DFT results

We ran r2SCAN with independent particles and HSE06's gap, at 1550 nm on KPt2S3 [R-3m] (gap: HSE06, wavelength: 1550, thickness: 500) and found that its index of refraction at λ = 1550 nm (if hν is below the direct bandgap) is 2.80 and its birefringence at 1550 nm (if below the direct band gap) is 0.636.